Simulation summary

rev-vdW-DF2 run on Mo4TaTi (F-43m, no. 216) finished: DOS near E_F (about ±0.2 eV) = 0.752 states/eV per atom
vdW-DF2 run on Ga2In5PSb6 (R3m, no. 160), -2% (0001) biaxial strain finished: average volume per atom = 35.3 Å3/atom
PET-OMat-S (machine-learned potential) run on AgCo2Cu (P4mm, no. 99) finished: average volume per atom = 12.9 Å3/atom
SCAN0 run on Cl6GeKV (C2, no. 5), parallel spins finished: net spin moment = 0.22 μ_B/atom
PET-OMat-S (machine-learned potential) run on CoCuGe2La2 (P-6m2, no. 187) (remark: without LO-TO splitting) finished: highest Γ-point phonon frequency = 222 cm^-1
OFR2 run on C7H7ClO4 (P-1, no. 2), pressurized to 1 GPa (remark: doubtful) finished: hole effective mass m_h* harmonically averaged over directions = 4.117 m_e
hybrid DFT (HSE06) run on ordered GeS0.5Te0.5 (Pmc2_1, no. 26) finished: calculated E_gap = 0.63 eV
DFT (PBEsol) run on Cr3WB4 (Pc), -1.2% biaxial strain in the (001) plane finished: average volume per atom = 8.6 Å3/atom
mTASK run on anorpiment (arsenious sulfide), pressurized to 2 GPa finished: strong optical absorption onset E_onset at 10 μm⁻¹ = 3.387 eV, reflectivity at 589 nm = 20.90 %, 589 nm refractive index = 2.684, Im(ñ) at 589 nm = 0.000, 193 nm refractive index = 2.448, Im(ñ) at 193 nm = 1.727 [experiment: As2S3 (amorphous) at ambient pressure: refractive index = 2.41 (infrared)]
rev-vdW-DF2 run on C2H6N4Se2 (P2_1/c, no. 14), pressurized to 4.5 GPa (remark: doubtful: it relaxed to a cell whose proportions differ from the given one's by over 8%) finished: average volume per atom = 9.6 Å3/atom
DFT (PBEsol) run on MnPt (P4/mmm, no. 123), +2.25% [100] uniaxial strain, lateral dimensions fixed (remark: doubtful: the run may have ended in a false, metastable or unconverged electronic or spin state) finished: DOS near E_F (about ±0.4 eV) = 0.608 states/eV per atom, largest on-site spin moment = 3.579 μ_B [experiment: unstrained MnPt (tetragonal, P4/mmm): ordered moment = 4.3 μB (for Mn, 290 K)]
MACE-MPA-0 (machine-learned potential) run on Ir4Nb5Pd (P4/mmm, no. 123), +2% [001] uniaxial strain finished: average volume per atom = 16.4 Å3/atom
hybrid DFT (HSE06) run on HgMg3Se2Te2 (Amm2, no. 38) finished: density = 4.687 g/cm³, average nearest-neighbor distance = 2.657 Å, lattice constant a = 4.432 Å, cell parameter along the b axis = 8.830 Å, c = 12.43 Å, Mg-site bond length averaged over the 4 nearest neighbours = 2.689 Å
DFT (PBEsol) run on Be3MgS3Se (Pmm2, no. 25), in the CdBe3S3Se lattice finished: G_Hill = 41.08 GPa, modulus of elasticity (Hill average) = 103.8 GPa, Poisson's ratio from the Hill-averaged bulk and shear moduli = 0.264, polycrystalline longitudinal elastic wave velocity v_l = 6.838 km s⁻¹, polycrystalline transverse sound velocity = 3.872 km s⁻¹
DFT (PBEsol) run on Ca3Te4Y (Cmmm, no. 65) finished: average volume per atom = 30.1 Å3/atom
DFT (r2SCAN) run on BrCa3Cl2Sb (P4/mmm, no. 123) finished: calculated direct band gap = 2.043 eV